Simulation summary

Task: estimate the r²SCAN result for a La-for-Nb substitution (LaNb) in Nb3Au (space group Pm-3n, cubic) (4.17% La doping).
Answer: unit cell dimension a 5.259 Å, mean dopant–neighbour distance over the 14 closest atoms 3.158 Å and per-atom volume change ΔV/V_0 2.474 %